formula, symmetry, case, theory, result
CaPb₂Hf₃O₉, "Cmmm, #65", at 1.5 GPa, DFT (r2SCAN), electron effective mass 0.58 mₑ
LaIrGaSi, "Cmcm, #63", -, mBEEF, DOS within ~0.2 eV of E_F 0.618 states/eV per atom